DFT results

With ωB97X-D3(BJ), we obtain for the TS for the homogeneous vapor-phase exchange of ligands that converts TiI₄ and GeH₄ into TiHI₃ and GeH₃I (singlet PES) a breaking Ti–I bond length of 2.68 Å, a bond order (Mayer) of the Ti–I bond undergoing cleavage of 0.84, a breaking Ge–H bond length of 1.77 Å, a bond order (Mayer) of the Ge–H bond undergoing cleavage of 0.37, a length of the developing titanium–hydrogen bond of 1.73 Å and a MBO of the forming Ti–H bond of 0.52. Calculations on the pre-reaction complex of the gas-phase ligand exchange CuI + TiCl₄ → CuCl + TiCl₃I (total electron spin 0) with ωB97X-D3(BJ) yield a d(Ti–I) for the bond formed by the reaction of 4.33 Å and a Mayer bond order of the new Ti–I bond made by the reaction of 0.05.